At the r2SCAN+rVV10 level, CsRb2AgS2 (space group Pnnm) shows an electron density of states mass of 0.50 m_e, an effective density of conduction states at 300 K of 8.9e+18 per cm³, a distance to the next conduction band of 0.86 eV, a hole mass of 4.2 m_e, a hole density of states mass of 13 m_e and an effective density of valence states at 300 K of 1.1e+21 per cm³.
At the r2SCAN+rVV10 level, trigonal Er2CI2 (space group P-3m1) shows an electron density of states mass of 1.7 m_e, an effective density of conduction states at 300 K of 5.5e+19 per cm³, a distance to the next conduction band of 3.21 eV, a hole mass of 0.71 m_e, a hole density of states mass of 1.4 m_e and an effective density of valence states at 300 K of 4e+19 per cm³.
According to r2SCAN+U+rVV10, Rb3LiMn2Br8 (space group P-3m1) has an electron density of states mass of 0.53 m_e, an effective density of conduction states at 300 K of 9.6e+18 per cm³, a distance to the next conduction band of its spin of 0.24 eV, a hole mass of 1.8 m_e, a hole density of states mass of 3.6 m_e and an effective density of valence states at 300 K of 1.7e+20 per cm³.
At the r2SCAN+U level, rhombohedral Mn3W(PO4)6 (space group R3) shows an electron density of states mass of 5.0 m_e, an effective density of conduction states at 300 K of 2.8e+20 per cm³, a distance to the next conduction band of its spin of 0.00 eV, a distance to the conduction bottom of the other spin of 0.17 eV, a hole mass of 16 m_e and a hole density of states mass of 17 m_e.